* K3AuTe in Cmcm: DD-r2SCANH with spin-orbit coupling offset of the lowest direct gap above the band gap computed with DD-r²SCANH 0.00 eV
* US2O9 in P-1: DD-r2SCANH with spin-orbit coupling offset of the lowest direct gap above the band gap computed with DD-r²SCANH 0.00 eV
* Na2Ga2GeS6 in Fdd2: DD-r2SCANH with spin-orbit coupling offset of the lowest direct gap above the band gap computed with DD-r²SCANH 0.00 eV
* BeSiP2 in I-42d: DD-r2SCANH offset of the lowest direct gap above the band gap computed with DD-r²SCANH 0.00 eV
* Ga3AlP4 in P-43m: DD-r2SCANH with spin-orbit coupling offset of the lowest direct gap above the band gap computed with DD-r²SCANH 0.04 eV
* Mg2CdSe3 in Cc: DD-r2SCANH with spin-orbit coupling offset of the lowest direct gap above the band gap computed with DD-r²SCANH 0.00 eV
* CaZrGe2O7 in C2: DD-r2SCANH with spin-orbit coupling offset of the lowest direct gap above the band gap computed with DD-r²SCANH 0.00 eV
* GeO in P2_12_12_1: DD-r2SCANH with spin-orbit coupling offset of the lowest direct gap above the band gap computed with DD-r²SCANH 0.04 eV
* Sr2MgGe2O7 in P-42_1m: DD-r2SCANH with spin-orbit coupling offset of the lowest direct gap above the band gap computed with DD-r²SCANH 0.07 eV
* Sc3Al5O12 in Ia-3d: DD-r2SCANH offset of the lowest direct gap above the band gap computed with DD-r²SCANH 0.03 eV
* Cu2CdSiTeS3 in Cm: DD-r2SCANH with spin-orbit coupling offset of the lowest direct gap above the band gap computed with DD-r²SCANH 0.03 eV
* In2Se5 in C2/m: DD-r2SCANH with spin-orbit coupling offset of the lowest direct gap above the band gap computed with DD-r²SCANH 0.21 eV
* TmCuTe2 in R-3m: DD-r2SCANH (remark: 4f levels left out) offset of the lowest direct gap above the band gap computed with DD-r²SCANH 0.84 eV
* Na2MgTe2 in Ibam: DD-r2SCANH with spin-orbit coupling offset of the lowest direct gap above the band gap computed with DD-r²SCANH 0.00 eV
* ordered Hf0.75Ti0.25O2 in P-1: DD-r2SCANH with spin-orbit coupling offset of the lowest direct gap above the band gap computed with DD-r²SCANH 0.06 eV
* K6MgTe4 in P6_3mc: DD-r2SCANH with spin-orbit coupling offset of the lowest direct gap above the band gap computed with DD-r²SCANH 0.00 eV
* CaTe3O8 in P4_2/m: DD-r2SCANH with spin-orbit coupling offset of the lowest direct gap above the band gap computed with DD-r²SCANH 0.05 eV
* α-Na2UO4: DD-r2SCANH with spin-orbit coupling offset of the lowest direct gap above the band gap computed with DD-r²SCANH 0.03 eV
* SiTeS in P2_1/c: DD-r2SCANH with spin-orbit coupling offset of the lowest direct gap above the band gap computed with DD-r²SCANH 0.09 eV
* ordered Sn0.5Si0.5O2 in I-4: DD-r2SCANH with spin-orbit coupling offset of the lowest direct gap above the band gap computed with DD-r²SCANH 0.30 eV
* Mg3ZnO4 in Pm-3m: DD-r2SCANH with spin-orbit coupling offset of the lowest direct gap above the band gap computed with DD-r²SCANH 1.10 eV
* NaLaZr2O6 in Imm2: DD-r2SCANH with spin-orbit coupling offset of the lowest direct gap above the band gap computed with DD-r²SCANH 0.10 eV
* SrMg2As2 in P-3m1: DD-r2SCANH with spin-orbit coupling offset of the lowest direct gap above the band gap computed with DD-r²SCANH 0.47 eV
* CsSH in I4/m: DD-r2SCANH with spin-orbit coupling offset of the lowest direct gap above the band gap computed with DD-r²SCANH 0.00 eV
* Ga5As3Se3 in Pmm2: DD-r2SCANH with spin-orbit coupling offset of the lowest direct gap above the band gap computed with DD-r²SCANH 0.00 eV
* Ag2BeSiTe4 in I-4: DD-r2SCANH with spin-orbit coupling offset of the lowest direct gap above the band gap computed with DD-r²SCANH 0.15 eV
* TmYO3 in C2: DD-r2SCANH (remark: 4f levels left out) offset of the lowest direct gap above the band gap computed with DD-r²SCANH 0.04 eV
* chalcopyrite MgSnAs2 in I-42d: DD-r2SCANH with spin-orbit coupling offset of the lowest direct gap above the band gap computed with DD-r²SCANH 0.00 eV
* MgBe2As2 in P-3m1: DD-r2SCANH with spin-orbit coupling offset of the lowest direct gap above the band gap computed with DD-r²SCANH 2.09 eV